Calculated properties

1. Sn4Se3S (space group Pm): r2SCAN+rVV10 mass density 5.81 g/cc, energy above the convex hull of competing phases 3 meV atom⁻¹, cohesion energy 3.62 eV/atom
2. SrThAsP (space group R3m): r2SCAN+rVV10 calculated band gap 0.66 eV